Crystal  Space group  Case  Functional  Remark  Result
wurtz-stannite Cu₂HgSiSe₄  -  substitutional iron on the mercury site (Fe_{Hg}), 1 in every 4 substituted  GGA-PBEsol  -  total magnetic moment per cell 4 Bohr magnetons; maximum site-projected spin moment 3.082 Bohr magnetons
KNaSn2Cl6  R3  neutral Na-on-Sn antisite (6-fold site), 30-atom cell  TASK  -  total magnetic moment per cell 1 Bohr magnetons; maximum site-projected spin moment 0.343 Bohr magnetons
epsilon-iron monosilicide  -  substitutional zirconium on the iron site (Zr_{Fe}), 1 in every 32 substituted  r2SCAN meta-GGA  doubtful: the moment doesn't fit the electron count, so bands are partly filled on this k-mesh  total magnetic moment per cell 28.13 Bohr magnetons; maximum site-projected spin moment 1.845 Bohr magnetons
orthorhombic Ca₂PtO₄  #65  neutral calcium-site vacancy (V_{Ca}), 28-site supercell  GGA-PBEsol  doubtful: the moment doesn't fit the electron count, so bands are partly filled on this k-mesh  total magnetic moment per cell 0.946 Bohr magnetons; maximum site-projected spin moment 0.092 Bohr magnetons
NiO2  -  F substituting for O in a sheet, 1 in 24  AM05  -  total magnetic moment per cell 1 Bohr magnetons; maximum site-projected spin moment 0.206 Bohr magnetons
B20 RuGe  P213  Cl substituting for Ge, 25% Cl  HLE17  doubtful: a missing or small moment may come from starting with too little spin, or none  total magnetic moment per cell 0.016 Bohr magnetons; maximum site-projected spin moment 0.017 Bohr magnetons
monoclinic Cr₃Mn₃O₈  #12  substitutional vanadium on the chromium site (site 1 of 2), 1 in every 6 substituted  r2SCAN meta-GGA  not the ground state  total magnetic moment per cell 45 Bohr magnetons; maximum site-projected spin moment 4.148 Bohr magnetons
orthorhombic RbGd₂CuS₄  #63  substitutional phosphorus on the sulfur site (P_{S}) (next to 2 Cu), 1 in every 16 substituted  GGA-PBEsol  -  total magnetic moment per cell 55 Bohr magnetons; maximum site-projected spin moment 6.900 Bohr magnetons
Mg6CdZnO8  C2/m  neutral F interstitial, 32-atom cell  BEEF-vdW  -  total magnetic moment per cell 1 Bohr magnetons; maximum site-projected spin moment 0.465 Bohr magnetons
tetragonal yttrium orthovanadate (YVO₄)  #141  substitutional zinc on the vanadium site (Zn_{V}), 1 in every 8 substituted  r2SCAN meta-GGA  -  total magnetic moment per cell 3 Bohr magnetons; maximum site-projected spin moment 0.585 Bohr magnetons
hexagonal Ti₂IrAl₃  #194  substitutional silver on the iridium site (Ag_{Ir}), 1 in every 6 substituted  AM05  doubtful  total magnetic moment per cell 3.447 Bohr magnetons
monoclinic SrTiF₅  #15  neutral titanium antisite on the strontium site (Ti_{Sr}), 28-site supercell  r2SCAN+rVV10  -  total magnetic moment per cell 6 Bohr magnetons; maximum site-projected spin moment 1.396 Bohr magnetons
orthorhombic SrTiSi₂O₇  #63  substitutional antimony on the silicon site (Sb_{Si}), 1 in every 8 substituted  WC  -  total magnetic moment per cell 1 Bohr magnetons; maximum site-projected spin moment 0.369 Bohr magnetons
Ca2NCl  P63/mmc  neutral Cl vacancy, 32-atom cell  GGA-PBEsol  -  total magnetic moment per cell 1 Bohr magnetons; maximum site-projected spin moment 0.018 Bohr magnetons
monoclinic Ca₃CuRhO₆  #15  neutral rhodium antisite on the calcium site (Rh_{Ca}) (site 2 of 2), 44-site supercell  r2SCAN meta-GGA  doubtful: the cells may be in different spin or electronic states, so their differences needn't come from the stated change  total magnetic moment per cell 5 Bohr magnetons; maximum site-projected spin moment 1.152 Bohr magnetons
Rb3RhF6  P-1  neutral Rb interstitial, 30-atom cell  GGA-PBEsol  -  total magnetic moment per cell 1 Bohr magnetons; maximum site-projected spin moment 0.701 Bohr magnetons
eulytine (bismuth orthosilicate)  -  substitutional beryllium on the silicon site (Be_{Si}), 1 in every 6 substituted  Hartree-Fock  -  total magnetic moment per cell 2 Bohr magnetons; maximum site-projected spin moment 0.295 Bohr magnetons
orthorhombic Mg₄Zn₃O₇  #44  substitutional nitrogen on the oxygen site (N_{O}) (site 4 of 7), 14.3% N substitution  vdW-DF2  doubtful  total magnetic moment per cell 0.333 Bohr magnetons; maximum site-projected spin moment 0.182 Bohr magnetons
rhombohedral W₂Fe₃Al₂  #160  substitutional cobalt on the iron site (Co_{Fe}) (site 3 of 3), 1 in every 12 substituted  mBEEF  doubtful: the moment doesn't fit the electron count, so bands are partly filled on this k-mesh  total magnetic moment per cell 0.778 Bohr magnetons; maximum site-projected spin moment 1.258 Bohr magnetons
rhombohedral ordered InP₀.₃₇₅As₀.₅Sb₀.₁₂₅  #160  neutral phosphorus-site vacancy (V_{P}) (site 1 of 3), 48-site supercell  DFT-LDA  doubtful  total magnetic moment per cell 0.000 Bohr magnetons; maximum site-projected spin moment 0.000 Bohr magnetons
rutile tin dioxide  -  substitutional phosphorus on the oxygen site (P_{O}), 3.12% P substitution  r2SCAN+D3(BJ)-ATM  -  total magnetic moment per cell 1 Bohr magnetons; maximum site-projected spin moment 0.530 Bohr magnetons
24R-SiC  R3m  Cu substituting for Si (site 5 of 8), 3.12% Cu  BEEF-vdW  doubtful: the moment doesn't fit the electron count, so bands are partly filled on this k-mesh  total magnetic moment per cell 1.625 Bohr magnetons; maximum site-projected spin moment 0.344 Bohr magnetons
cubic BaSnO3  Pm-3m  Fe substituting for Sn, 1 in 8  optPBE-vdW  -  total magnetic moment per cell 1.999 Bohr magnetons; maximum site-projected spin moment 1.717 Bohr magnetons
trigonal Nb₆Mn₃O₁₁  #164  neutral oxygen-site vacancy (V_{O}) (next to 2 Mn and 2 Nb), 40-site supercell  r2SCAN meta-GGA  not the ground state  total magnetic moment per cell 30 Bohr magnetons; maximum site-projected spin moment 4.359 Bohr magnetons
monoclinic silica (SiO₂)  #15  substitutional iridium on the silicon site (Ir_{Si}) (site 2 of 2), 1 in every 18 substituted  MS1  -  total magnetic moment per cell 1 Bohr magnetons; maximum site-projected spin moment 0.585 Bohr magnetons
trigonal Ba₃Ru₂NiO₉  #164  substitutional rhenium on the ruthenium site (Re_{Ru}), 1 in every 4 substituted  r2SCAN-L  not the ground state  total magnetic moment per cell 11 Bohr magnetons; maximum site-projected spin moment 1.801 Bohr magnetons
monoclinic Bi₆O₃GeS₅  #8  two widely spaced dopants  BEEF-vdW  doubtful  total magnetic moment per cell 1.996 Bohr magnetons
orthorhombic InGeI₃  #63  neutral iodine-site vacancy (V_{I}) (site 2 of 2), 30-site supercell  TASK  doubtful  total magnetic moment per cell 1 Bohr magnetons
altaite (lead telluride)  -  substitutional palladium on the lead site (Pd_{Pb}), 1 in every 16 substituted  PBE0  doubtful  total magnetic moment per cell 2 Bohr magnetons; maximum site-projected spin moment 0.829 Bohr magnetons
ZrVI6  P-31m  Te substituting for I, 1 in 18  r2SCAN+D3(BJ)  not the ground state  total magnetic moment per cell 8 Bohr magnetons; maximum site-projected spin moment 2.641 Bohr magnetons
Rb2KMnF6  I4/m  neutral F vacancy (4-fold site), 30-atom cell  r2SCAN meta-GGA  -  total magnetic moment per cell 13 Bohr magnetons; maximum site-projected spin moment 4.253 Bohr magnetons
monoclinic Rb₂CoI₄  #11  neutral rubidium-site vacancy (V_{Rb}) (11-fold site), 28-site supercell  HLE17  -  total magnetic moment per cell 11.03 Bohr magnetons; maximum site-projected spin moment 2.346 Bohr magnetons